Simulation summary

crystal  symmetry  method  net magnetic moment [μB per atom]
CoGeS₃  I4₁/amd, tetragonal  r2SCAN  0.0